Formula, Symmetry, Case, Theory, Length of lattice vector a [Å], c-axis lattice parameter [Å], Crystallographic density Dx [g/cm³], Mean distance to the closest neighbouring atom [Å], Shortest center-to-vertex distance in the Sc coordination polyhedron [Å], Longest center-to-vertex distance in the Sc coordination polyhedron [Å]
scandium gallium aluminum nitride (ScGaAlN3), #107, +1.5% strain applied along the [110] axis, DFT-PBE, 3.098, 12.66, 5.021, 2.035, 2.172, 2.211